Relaxed structures from a DFT study of the etch step *OH + *OH → *O + H2O(g) (H2O forming from OH and a neighbouring OH; once the site has reacted with 2 HCl) on bare amorphous Al2O3

They can include metastable forms, forms that only their symmetry keeps from distorting, and reference structures, such as a clean host or a free molecule. Many lattices were held, and may come from another functional. Learned potentials proposed many of the starting structures, and made any amorphous part.

A slab (36 Al, 1 Cl, 7 H and 57 O atoms), relaxed in r2SCAN+rVV10 with the first 52 atoms held:
101
Lattice="10.3634 0 0 -0.0736 10.699 0 0 0 25" pbc="T T F"
H 0.559 4.656 6
H 9.607 0.713 6.199
H 5.632 10.403 6.731
O 0.467 5.129 6.829
O 9.748 10.666 6.761
H 9.216 6.821 7.071
O 5.081 10.394 7.52
H 5.85 3.325 7.611
H 1.074 0.032 7.696
O 8.667 6.339 7.703
O 9.895 2.857 7.856
O 7.309 9.059 7.923
O 7.394 1.112 8.008
O 5.21 2.731 8.013
O 2.407 3.369 8.13
Al 9.449 4.684 8.081
Al 1.776 5.05 8.104
O 2.843 6.349 8.106
Al 8.641 10.293 8.097
O 1.708 0.529 8.281
Al 1.059 2.227 8.485
Al 5.694 1.061 8.626
O 7.882 4.029 8.639
O 9.609 8.793 8.656
Al 8.473 2.212 8.85
Al 5.698 9.097 8.78
Al 8.071 7.672 8.858
O 3.776 9.044 9.201
Al 3.864 3.176 9.336
O 0.419 4.942 9.326
O 9.387 0.712 9.424
Al 3.141 7.388 9.432
O 4.031 1.361 9.509
O 6.329 7.542 9.528
Al 2.936 10.63 9.5
O 5.972 10.427 9.972
Al 6.879 4.149 10.114
O 0.801 2.328 10.245
O 5.134 4.168 10.174
Al 10.305 8.272 10.16
O 1.593 7.613 10.329
O 9.011 7.104 10.36
O 7.605 2.534 10.503
O 2.728 4.054 10.619
Al 0.226 0.58 10.739
O 4.096 6.629 10.674
Al 0.954 4.024 10.781
O 1.936 10.629 10.955
O 7.274 5.504 11.122
Al 5.875 6.843 11.183
O 9.971 9.604 11.252
Al 4.009 4.947 11.604
Al 5.923 10.071 11.679
Al 8.905 6.138 11.818
Al 8.097 1.789 11.967
Al 1.839 7.165 12.043
O 10.103 4.644 12.092
O 6.349 8.372 12.104
O 9.799 1.39 12.187
O 7.268 0.348 12.473
O 0.112 7.324 12.483
O 4.421 10.525 12.5
O 2.444 5.608 12.626
O 4.568 3.492 12.672
O 5.185 5.987 12.678
Al 2.576 10.34 12.693
O 2.562 8.493 12.907
Al 10.131 9.01 12.949
O 2.373 1.5 13.161
O 7.569 2.835 13.312
O 8.129 6.526 13.367
Al 0.654 1.324 13.494
O 0.822 10.296 13.538
Al 7.136 8.116 13.709
Al 3.522 2.611 13.807
Al 5.921 3.275 13.79
O 8.624 9.129 13.846
Al 10.218 4.484 13.898
Al 7.722 10.601 14.171
Al 4.887 0.002 14.278
O 0.069 2.76 14.29
Al 2.478 5.41 14.406
Al 5.139 6.145 14.404
O 5.034 1.791 14.458
O 6.257 9.749 14.524
Al 8.689 2.671 14.741
Al 2.657 8.405 14.731
O 2.982 3.857 14.831
O 6.135 4.683 14.85
O 0.792 5.584 14.836
O 3.366 9.984 14.842
Al 7.674 5.792 14.945
O 3.538 6.752 14.92
O 8.778 4.402 14.99
O 6.424 7.155 15.027
O 8.443 1.074 15.213
O 1.109 8.158 15.42
Al 0.313 6.8 16.069
O 8.849 6.751 16.073
H 8.42 7.472 16.548
Cl 0.938 6.166 17.983

A slab (36 Al, 1 Cl, 7 H and 57 O atoms), relaxed in r2SCAN+rVV10 with the first 52 atoms held:
101
Lattice="10.3634 0 0 -0.0736 10.699 0 0 0 25" pbc="T T F"
H 0.559 4.656 6
H 9.607 0.713 6.199
H 5.632 10.403 6.731
O 0.467 5.129 6.829
O 9.748 10.666 6.761
H 9.216 6.821 7.071
O 5.081 10.394 7.52
H 5.85 3.325 7.611
H 1.074 0.032 7.696
O 8.667 6.339 7.703
O 9.895 2.857 7.856
O 7.309 9.059 7.923
O 7.394 1.112 8.008
O 5.21 2.731 8.013
O 2.407 3.369 8.13
Al 9.449 4.684 8.081
Al 1.776 5.05 8.104
O 2.843 6.349 8.106
Al 8.641 10.293 8.097
O 1.708 0.529 8.281
Al 1.059 2.227 8.485
Al 5.694 1.061 8.626
O 7.882 4.029 8.639
O 9.609 8.793 8.656
Al 8.473 2.212 8.85
Al 5.698 9.097 8.78
Al 8.071 7.672 8.858
O 3.776 9.044 9.201
Al 3.864 3.176 9.336
O 0.419 4.942 9.326
O 9.387 0.712 9.424
Al 3.141 7.388 9.432
O 4.031 1.361 9.509
O 6.329 7.542 9.528
Al 2.936 10.63 9.5
O 5.972 10.427 9.972
Al 6.879 4.149 10.114
O 0.801 2.328 10.245
O 5.134 4.168 10.174
Al 10.305 8.272 10.16
O 1.593 7.613 10.329
O 9.011 7.104 10.36
O 7.605 2.534 10.503
O 2.728 4.054 10.619
Al 0.226 0.58 10.739
O 4.096 6.629 10.674
Al 0.954 4.024 10.781
O 1.936 10.629 10.955
O 7.274 5.504 11.122
Al 5.875 6.843 11.183
O 9.971 9.604 11.252
Al 4.009 4.947 11.604
Al 5.888 10.117 11.675
Al 8.965 6.044 11.773
Al 8.097 1.836 11.998
O 10.148 4.61 12.005
Al 1.825 7.171 12.044
O 6.288 8.396 12.139
O 9.778 1.383 12.173
O 7.247 0.375 12.481
O 0.092 7.325 12.465
O 4.399 10.543 12.539
O 2.455 5.629 12.625
O 4.588 3.476 12.679
O 5.206 5.964 12.659
Al 2.526 10.364 12.687
O 2.536 8.524 12.897
Al 10.116 9 12.959
O 2.349 1.51 13.202
O 7.589 2.813 13.416
Al 0.604 1.389 13.504
O 8.534 5.838 13.495
O 0.77 10.337 13.536
Al 3.506 2.638 13.814
Al 5.92 3.256 13.834
Al 6.898 8.34 13.804
O 8.538 9.052 13.794
Al 9.906 4.643 13.882
Al 7.78 10.627 14.138
O -0.003 2.878 14.202
Al 4.836 0.039 14.319
Al 2.383 5.391 14.398
Al 5.092 6.072 14.378
O 5.003 1.802 14.501
O 6.261 9.845 14.59
Al 2.631 8.387 14.717
O 3.025 3.897 14.844
O 0.705 5.551 14.838
Al 8.731 2.636 14.884
O 6.075 4.656 14.902
O 3.507 6.738 14.897
O 6.47 7.074 14.878
O 3.385 9.932 14.915
Al 7.67 5.662 15.048
O 8.622 0.98 15.204
O 1.035 8.156 15.302
O 8.696 4.258 15.421
Al 0.263 6.812 16.027
O 8.803 6.784 16.078
H 8.388 7.486 16.589
Cl 0.961 6.331 17.963

A slab (36 Al, 2 Cl, 8 H and 57 O atoms), relaxed in r2SCAN+rVV10 with the first 52 atoms held:
103
Lattice="10.3634 0 0 -0.0736 10.699 0 0 0 25" pbc="T T F"
H 0.559 4.656 6
H 9.607 0.713 6.199
H 5.632 10.403 6.731
O 0.467 5.129 6.829
O 9.748 10.666 6.761
H 9.216 6.821 7.071
O 5.081 10.394 7.52
H 5.85 3.325 7.611
H 1.074 0.032 7.696
O 8.667 6.339 7.703
O 9.895 2.857 7.856
O 7.309 9.059 7.923
O 7.394 1.112 8.008
O 5.21 2.731 8.013
O 2.407 3.369 8.13
Al 9.449 4.684 8.081
Al 1.776 5.05 8.104
O 2.843 6.349 8.106
Al 8.641 10.293 8.097
O 1.708 0.529 8.281
Al 1.059 2.227 8.485
Al 5.694 1.061 8.626
O 7.882 4.029 8.639
O 9.609 8.793 8.656
Al 8.473 2.212 8.85
Al 5.698 9.097 8.78
Al 8.071 7.672 8.858
O 3.776 9.044 9.201
Al 3.864 3.176 9.336
O 0.419 4.942 9.326
O 9.387 0.712 9.424
Al 3.141 7.388 9.432
O 4.031 1.361 9.509
O 6.329 7.542 9.528
Al 2.936 10.63 9.5
O 5.972 10.427 9.972
Al 6.879 4.149 10.114
O 0.801 2.328 10.245
O 5.134 4.168 10.174
Al 10.305 8.272 10.16
O 1.593 7.613 10.329
O 9.011 7.104 10.36
O 7.605 2.534 10.503
O 2.728 4.054 10.619
Al 0.226 0.58 10.739
O 4.096 6.629 10.674
Al 0.954 4.024 10.781
O 1.936 10.629 10.955
O 7.274 5.504 11.122
Al 5.875 6.843 11.183
O 9.971 9.604 11.252
Al 4.009 4.947 11.604
Al 5.83 10.158 11.681
Al 8.95 6.03 11.767
Al 8.098 1.873 12.036
O 10.153 4.618 11.952
Al 1.832 7.178 12.057
O 6.213 8.424 12.132
O 9.778 1.403 12.156
O 7.232 0.389 12.452
O 0.075 7.292 12.48
O 2.449 5.624 12.624
O 5.215 5.956 12.646
O 4.35 10.557 12.592
O 4.543 3.479 12.737
Al 2.448 10.374 12.71
Al 10.068 8.971 12.911
O 2.533 8.5 12.967
O 2.186 1.47 13.329
O 7.556 2.765 13.54
O 8.542 5.653 13.51
O 0.757 10.221 13.538
Al 0.363 1.275 13.695
O 8.493 8.978 13.73
Al 3.401 2.607 13.826
Al 10.004 4.613 13.76
Al 6.818 8.393 13.788
Al 5.861 3.201 13.941
Al 7.853 10.616 14.058
O 10.252 2.959 14.283
Al 4.824 0.041 14.381
Al 2.39 5.384 14.397
Al 5.093 6.057 14.359
O 4.884 1.793 14.536
O 6.316 9.921 14.602
O 9.187 0.851 14.726
O 0.691 5.585 14.775
O 6.46 7.093 14.836
Al 2.666 8.36 14.796
O 2.948 3.873 14.869
O 6.091 4.673 14.91
O 3.527 6.694 14.909
Al 7.646 5.703 15.033
Al 8.646 2.538 15.074
O 3.476 9.848 15.051
O 1.181 8.092 15.613
O 8.65 4.308 15.708
O 8.798 6.859 15.984
Al 0.258 6.748 16.053
H 8.402 7.657 16.345
H 9.141 4.447 16.539
Cl 7.261 1.896 16.628
Cl 0.518 5.69 17.888

A slab (36 Al, 2 Cl, 8 H and 57 O atoms), relaxed in r2SCAN+rVV10 with the first 52 atoms held:
103
Lattice="10.3634 0 0 -0.0736 10.699 0 0 0 25" pbc="T T F"
H 0.559 4.656 6
H 9.607 0.713 6.199
H 5.632 10.403 6.731
O 0.467 5.129 6.829
O 9.748 10.666 6.761
H 9.216 6.821 7.071
O 5.081 10.394 7.52
H 5.85 3.325 7.611
H 1.074 0.032 7.696
O 8.667 6.339 7.703
O 9.895 2.857 7.856
O 7.309 9.059 7.923
O 7.394 1.112 8.008
O 5.21 2.731 8.013
O 2.407 3.369 8.13
Al 9.449 4.684 8.081
Al 1.776 5.05 8.104
O 2.843 6.349 8.106
Al 8.641 10.293 8.097
O 1.708 0.529 8.281
Al 1.059 2.227 8.485
Al 5.694 1.061 8.626
O 7.882 4.029 8.639
O 9.609 8.793 8.656
Al 8.473 2.212 8.85
Al 5.698 9.097 8.78
Al 8.071 7.672 8.858
O 3.776 9.044 9.201
Al 3.864 3.176 9.336
O 0.419 4.942 9.326
O 9.387 0.712 9.424
Al 3.141 7.388 9.432
O 4.031 1.361 9.509
O 6.329 7.542 9.528
Al 2.936 10.63 9.5
O 5.972 10.427 9.972
Al 6.879 4.149 10.114
O 0.801 2.328 10.245
O 5.134 4.168 10.174
Al 10.305 8.272 10.16
O 1.593 7.613 10.329
O 9.011 7.104 10.36
O 7.605 2.534 10.503
O 2.728 4.054 10.619
Al 0.226 0.58 10.739
O 4.096 6.629 10.674
Al 0.954 4.024 10.781
O 1.936 10.629 10.955
O 7.274 5.504 11.122
Al 5.875 6.843 11.183
O 9.971 9.604 11.252
Al 4.009 4.947 11.604
Al 8.973 6.022 11.743
Al 5.865 10.138 11.683
Al 8.118 1.856 12.024
O 10.15 4.625 12.007
Al 1.866 7.195 12.053
O 6.269 8.406 12.147
O 9.793 1.388 12.154
O 7.283 0.344 12.459
O 0.13 7.326 12.476
O 2.471 5.636 12.614
O 5.216 5.964 12.648
O 4.383 10.533 12.587
O 4.528 3.45 12.699
Al 2.464 10.381 12.695
Al 10.099 8.982 12.904
O 2.585 8.515 12.961
O 2.212 1.449 13.313
O 7.552 2.76 13.481
O 8.536 5.904 13.461
O 0.774 10.224 13.543
Al 0.383 1.292 13.693
Al 3.401 2.597 13.817
Al 6.853 8.34 13.808
Al 5.854 3.132 13.871
Al 9.908 4.66 13.916
O 8.557 8.948 13.861
Al 7.87 10.627 14.093
O 10.334 2.961 14.258
Al 4.858 0.017 14.372
Al 2.381 5.367 14.367
Al 5.052 6.041 14.358
O 4.886 1.764 14.511
O 6.348 9.881 14.607
O 9.193 0.889 14.733
O 5.985 4.601 14.846
Al 7.524 5.506 14.829
O 0.722 5.638 14.831
Al 2.723 8.37 14.783
O 2.965 3.872 14.854
O 3.514 6.683 14.913
O 6.486 7.018 14.863
Al 8.704 2.625 15.074
O 3.547 9.828 15.092
H 8.918 8.073 15.315
O 8.72 4.401 15.401
O 1.26 8.16 15.632
O 8.999 7.34 15.993
Al 0.45 6.781 16.142
Cl 7.27 2.005 16.595
H 8.637 7.648 16.839
Cl 0.449 6.046 18.102

A slab (36 Al, 2 Cl, 6 H and 56 O atoms), relaxed in r2SCAN+rVV10 with the first 52 atoms held:
100
Lattice="10.3634 0 0 -0.0736 10.699 0 0 0 25" pbc="T T F"
H 0.559 4.656 6
H 9.607 0.713 6.199
H 5.632 10.403 6.731
O 0.467 5.129 6.829
O 9.748 10.666 6.761
H 9.216 6.821 7.071
O 5.081 10.394 7.52
H 5.85 3.325 7.611
H 1.074 0.032 7.696
O 8.667 6.339 7.703
O 9.895 2.857 7.856
O 7.309 9.059 7.923
O 7.394 1.112 8.008
O 5.21 2.731 8.013
O 2.407 3.369 8.13
Al 9.449 4.684 8.081
Al 1.776 5.05 8.104
O 2.843 6.349 8.106
Al 8.641 10.293 8.097
O 1.708 0.529 8.281
Al 1.059 2.227 8.485
Al 5.694 1.061 8.626
O 7.882 4.029 8.639
O 9.609 8.793 8.656
Al 8.473 2.212 8.85
Al 5.698 9.097 8.78
Al 8.071 7.672 8.858
O 3.776 9.044 9.201
Al 3.864 3.176 9.336
O 0.419 4.942 9.326
O 9.387 0.712 9.424
Al 3.141 7.388 9.432
O 4.031 1.361 9.509
O 6.329 7.542 9.528
Al 2.936 10.63 9.5
O 5.972 10.427 9.972
Al 6.879 4.149 10.114
O 0.801 2.328 10.245
O 5.134 4.168 10.174
Al 10.305 8.272 10.16
O 1.593 7.613 10.329
O 9.011 7.104 10.36
O 7.605 2.534 10.503
O 2.728 4.054 10.619
Al 0.226 0.58 10.739
O 4.096 6.629 10.674
Al 0.954 4.024 10.781
O 1.936 10.629 10.955
O 7.274 5.504 11.122
Al 5.875 6.843 11.183
O 9.971 9.604 11.252
Al 4.009 4.947 11.604
Al 5.89 10.111 11.673
Al 8.962 6.05 11.78
Al 8.099 1.829 11.995
O 10.148 4.626 12.011
Al 1.826 7.172 12.045
O 6.285 8.39 12.144
O 9.779 1.379 12.176
O 7.25 0.369 12.482
O 0.095 7.329 12.474
O 4.402 10.543 12.529
O 2.453 5.626 12.62
O 5.208 5.941 12.645
O 4.574 3.458 12.663
Al 2.523 10.361 12.7
O 2.536 8.518 12.908
Al 10.104 9.004 12.945
O 2.333 1.5 13.211
O 7.585 2.815 13.406
Al 0.587 1.38 13.526
O 8.539 5.865 13.522
O 0.762 10.322 13.547
Al 3.495 2.627 13.809
Al 5.908 3.23 13.808
Al 6.899 8.332 13.812
O 8.537 9.038 13.784
Al 9.92 4.676 13.9
Al 7.793 10.614 14.138
O 0.007 2.903 14.193
Al 4.851 0.04 14.304
Al 2.393 5.386 14.391
Al 5.078 6.049 14.359
O 5.001 1.797 14.492
O 6.269 9.843 14.592
Al 2.674 8.388 14.727
O 3.03 3.893 14.835
O 6.457 7.041 14.841
Al 8.739 2.646 14.861
O 6.048 4.622 14.884
O 0.723 5.582 14.853
O 3.52 6.73 14.88
O 3.392 9.95 14.89
Al 7.605 5.606 15.022
O 8.679 0.982 15.155
O 8.691 4.264 15.417
O 1.141 8.166 15.439
Al 0.5 6.777 16.172
Cl 8.698 6.97 16.64
Cl 1.476 6.039 17.887

A slab (36 Al, 2 Cl, 6 H and 56 O atoms), relaxed in r2SCAN+rVV10 with the first 52 atoms held:
100
Lattice="10.3634 0 0 -0.0736 10.699 0 0 0 25" pbc="T T F"
H 0.559 4.656 6
H 9.607 0.713 6.199
H 5.632 10.403 6.731
O 0.467 5.129 6.829
O 9.748 10.666 6.761
H 9.216 6.821 7.071
O 5.081 10.394 7.52
H 5.85 3.325 7.611
H 1.074 0.032 7.696
O 8.667 6.339 7.703
O 9.895 2.857 7.856
O 7.309 9.059 7.923
O 7.394 1.112 8.008
O 5.21 2.731 8.013
O 2.407 3.369 8.13
Al 9.449 4.684 8.081
Al 1.776 5.05 8.104
O 2.843 6.349 8.106
Al 8.641 10.293 8.097
O 1.708 0.529 8.281
Al 1.059 2.227 8.485
Al 5.694 1.061 8.626
O 7.882 4.029 8.639
O 9.609 8.793 8.656
Al 8.473 2.212 8.85
Al 5.698 9.097 8.78
Al 8.071 7.672 8.858
O 3.776 9.044 9.201
Al 3.864 3.176 9.336
O 0.419 4.942 9.326
O 9.387 0.712 9.424
Al 3.141 7.388 9.432
O 4.031 1.361 9.509
O 6.329 7.542 9.528
Al 2.936 10.63 9.5
O 5.972 10.427 9.972
Al 6.879 4.149 10.114
O 0.801 2.328 10.245
O 5.134 4.168 10.174
Al 10.305 8.272 10.16
O 1.593 7.613 10.329
O 9.011 7.104 10.36
O 7.605 2.534 10.503
O 2.728 4.054 10.619
Al 0.226 0.58 10.739
O 4.096 6.629 10.674
Al 0.954 4.024 10.781
O 1.936 10.629 10.955
O 7.274 5.504 11.122
Al 5.875 6.843 11.183
O 9.971 9.604 11.252
Al 4.009 4.947 11.604
Al 8.91 6.008 11.748
Al 5.896 10.122 11.684
Al 8.121 1.814 12.006
O 10.061 4.595 11.989
Al 1.957 7.223 12.039
O 9.813 1.4 12.143
O 6.286 8.39 12.136
O 7.341 0.287 12.425
O 2.467 5.637 12.598
O 5.211 5.951 12.632
O 0.207 7.381 12.629
O 4.439 10.588 12.58
O 4.577 3.463 12.707
Al 2.555 10.438 12.664
O 2.703 8.566 12.844
Al 10.161 9.099 12.908
O 2.275 1.514 13.262
O 7.561 2.689 13.459
O 0.882 10.294 13.473
O 8.66 6.105 13.573
Al 0.451 1.286 13.66
Al 3.45 2.637 13.834
Al 6.883 8.33 13.809
O 8.597 8.925 13.774
Al 5.9 3.156 13.902
Al 9.891 4.465 13.869
Al 7.898 10.578 14.081
O 0.04 2.864 14.302
Al 5.034 6.034 14.349
Al 4.871 0.028 14.386
Al 2.353 5.395 14.385
O 4.913 1.782 14.54
Al 10.156 7.048 14.583
O 6.359 9.88 14.582
O 9.242 0.813 14.694
O 0.659 5.53 14.656
Al 2.658 8.394 14.669
O 6.413 7.041 14.821
O 3.032 3.934 14.858
O 6.031 4.634 14.87
O 3.473 6.731 14.878
Al 7.567 5.607 15.032
O 3.489 9.852 15.028
Al 8.716 2.507 15.063
O 0.995 8.158 15.057
O 8.669 4.267 15.221
Cl 8.821 6.975 16.426
Cl 7.316 1.916 16.607
